* TiHf₂C₃ (#164): r2SCAN meta-GGA phonon-limited resistivity at room temperature along the most conductive direction (r2SCAN) 13.55 μΩ cm, ratio of the largest to the smallest principal resistivity calculated with r2SCAN 1.07, phonon contribution to the resistivity at 77 K (Ziman formula, r2SCAN meta-GGA) 0.88 μΩ cm, phonon-limited TCR at room temperature 0.511 % per K, r2SCAN Drude scattering time τ at room temperature 24.8 fs, r2SCAN plasma frequency 3.73 eV
* SmPd5Au4 (P4/m): r2SCAN meta-GGA phonon-limited resistivity at room temperature along the most conductive direction (r2SCAN) 9.66 μΩ cm, ratio of the largest to the smallest principal resistivity calculated with r2SCAN 1.42, phonon contribution to the resistivity at 77 K (Ziman formula, r2SCAN meta-GGA) 2.40 μΩ cm, r2SCAN relative temperature coefficient of the electron-phonon resistivity, d(ln ρ)/dT, at room temperature 0.347 % per K, r2SCAN Drude scattering time τ at room temperature 36.6 fs, r2SCAN plasma frequency 3.33 eV